First-principles data

gas-phase reaction ZnCl(O2CH) → ZnCl + O2CH by PBE0-D3(BJ) -> d(Zn-O) to the leaving ligand in the reactant 2.017 Å, total Wiberg-Mayer bond order to the leaving ligand 0.42, atoms-in-molecules (AIM) charge on the leaving ligand in the reactant -0.66 e, ΔE_elec for dissociation into unrelaxed fragments 435 kJ mol⁻¹
non-crystalline HfO2 layer over a non-crystalline SiO2 underlayer, Hf atom (bonded to 7 O at 2.06 to 2.33 Å; 3.3 Å into the amorphous HfO2 from the interface) in a stack by HSE06 ΔSCF (remark: atoms' shifts narrowly missed their lab check; one small model of the interface; the frozen core made Hf's shifts 21% too large in test molecules) -> Hf 4f binding energy shift relative to the average inside the amorphous HfO2 0.20 eV
Langmuir–Hinshelwood reaction between HfI2* and H* giving HfI* and HI* on Si-terminated HfSi(210) (axis convention b < c < a) by r²SCAN+rVV10//rev-vdW-DF2 (remark: the same calculation in rev-vdW-DF2 missed its lab check; the saddle is only one stage's, and another may be higher; DFT didn't follow the whole path) -> transition-state energy relative to the separately adsorbed reactants 2.97 eV
gaseous Hf(SH)⁻, singlet, rearranged, anion of: (sulfanyl)hafnium by ωB97X-D3(BJ) -> harmonic frequency ω_1 (of 3 modes, lowest first) 331 cm-1, harmonic frequency ω_2 (of 3 modes, lowest first) 480 cm-1, harmonic frequency ω_3 (of 3 modes, lowest first) 1486 cm-1
IGZO (ZnInGaO4) (R3m, rhombohedral), yttrium-for-indium substitution (Y(In)), chemically ordered cell with 1 × 10²⁰ neutral defects per cm³, at 300 K within the relaxation time approximation by HSE06 (partly with r²SCAN force constants) + T-matrix and Boltzmann transport (remark: the same calculation in r2SCAN missed its lab check; the real, disordered material conducts heat much less well) -> phonon frequency at 50% thermal conductivity accumulation 1.8 THz, cutoff phonon mean free path for 50% accumulation of κ_lat 170 nm
surface step MoO2Cl2* + Si* ⟶ MoO2Cl* + SiCl* on tetragonal MoSi2(112) terminated by Si by r²SCAN+rVV10//rev-vdW-DF2 (remark: this method puts whole depositions too far uphill; the surface itself rearranges) -> reaction energy for separately adsorbed reactants and products -0.73 eV
isolated neutral Sb–Ta diatomic system, lowest electronic state identified by scalar-relativistic r²SCAN -> energy of the highest occupied orbital at an internuclear distance of 0.4 Å -4.71 eV, energy of the highest occupied orbital at an internuclear distance of 0.45 Å -4.56 eV, energy of the highest occupied orbital at an internuclear distance of 0.5 Å -4.61 eV, energy of the highest occupied orbital at an internuclear distance of 0.6 Å -5.69 eV, energy of the highest occupied orbital at an internuclear distance of 0.7 Å -5.42 eV, energy of the highest occupied orbital at an internuclear distance of 0.8 Å -5.33 eV
amorphous In-Ga-Zn oxide (In:Ga:Zn = 2:2:1), O atom (bonded to 2 In and 1 Zn at 1.91 to 2.09 Å), defect-free, quenched sample 4 by DFT (r2SCAN) (remark: such values missed their lab check; a learned potential made the glass) -> nuclear quadrupole coupling constant C_Q of ¹⁷O 5.88 MHz, electric-field-gradient (EFG) asymmetry η 0.33
OH-terminated α-cristobalite SiO2(101) with 4.9 single Si-OH groups per nm², band of the symmetric N-C stretch of CH3 bonded to N (mixed with the rock of CH3 bonded to N; one mode per cell) at the reacting site after the step O-H* + Mo(NtBu)2(NMe2)2 → O-Mo(NtBu)2(NMe2)* + HNMe2, simulation cell of 1.6 nm² by DFT-PBEsol (remark: such values missed their lab check in r2SCAN+rVV10; the product may have lower forms) -> wave number (harmonic) 976 cm-1
Zn on Sn's site in free-standing monolayer SnS (puckered) by hybrid DFT (HSE06) (remark: the defect holds the carrier little better than the perfect sheet does; such values missed their lab check) -> (-2/0) CTL above the VBM 2.23 eV, (-2/0) CTL below the CBM 0.00 eV, defect level ε(0/-2) with respect to the vacuum level -2.98 eV
gaseous AlCl(OPh), name: chloro(phenoxo)aluminium by ωB97M-V//ωB97X-D3(BJ) (remark: not checked against measurements) -> adiabatic electron affinity EA_ad 2.39 eV
second intermediate of Si-O bond breaking in the aqueous etching of SiO2 by H2SO4 (modeled with the SiF3-OSi(OH)3 cluster), 3 further explicit waters, etchant at 1 mol/L, its parts already together, associative path; at this point: adduct by ωB97M-V/SMD//B3LYP-D4 -> Si–O(leaving group) Wiberg bond index 0.57, IAO-derived charge of the silicon center 1.96 e, IAO charge on the leaving O -1.03 e